| formula | space group | system | theory | remark | result |
|---|---|---|---|---|---|
| FeCo2Ga | Fm-3m | +1.5% uniaxial strain along [111] | CHGNet 0.3.0 (machine-learned potential) | without LO-TO splitting | highest zone-center phonon frequency 154 cm-1 |
| Hf3 Pt2 S1 Se9 | P3m1 | +0.5% uniaxial deformation along [1-100] | rVV10 | - | energy relative to the unstrained cell 0.205 meV/atom; uniaxial stress, positive in tension 0.544 GPa |